crystal; space group; case; theory; result
Ta2GaC MAX phase; P63/mmc; Ge substituting for C, 1 in 8; r2SCAN meta-GGA; energy of substitution 5.0 eV
BaMgO2; Pnma; (001) surface, 12.0 Å film; MS0; ionisation energy 4.9 eV
KMoPO5Cl (100); P4/nmm; film thickness 12.9 Å; HSE06 hybrid DFT; "mean NN distance 1.801 Å; height difference between the highest and lowest nuclei in the film 12.01 Å; shortest interatomic distance 1.477 Å"
VHf3TaS10; P3m1; -; rVV10; "near-Fermi-level density of states (DOS, window half-width ≈ 0.4 eV) 0.328 states/eV per atom; electron spin polarization in an energy window around E_F 46.87 %; highest spin moment of any atom 1.149 Bohr magnetons"
Mg5Rh4Ga2; P-1; neutral Ga vacancy (VGa), supercell size: 33 atoms, reference: pure elements; PET-OMAD-S (machine-learned potential); energy of formation 2.7 eV
KGeVCl6 (11-20); P312; film thickness 13.0 Å; HSE06 hybrid DFT; magnetization M 0.2 μB/atom
ScHf5N5; P-1; As substituting for N (site 1 of 3), 1 in 15; r2SCAN meta-GGA; "lattice parameter a 4.583 Å; lattice parameter b 5.632 Å; c lattice constant 6.425 Å; mean distance between the dopant and its 6 nearest neighbours 2.475 Å; relative change in volume per atom 4.153 %"
W3CrCN3; P3m1; neutral N interstitial (N_i), calculated in a cell of 32 atoms; PBEsol+DMFT; "largest lasting magnetic moment of any d shell in the paramagnetic regime 0.359 Bohr magnetons; largest equal-time local magnetic moment of any d shell 1.966 Bohr magnetons"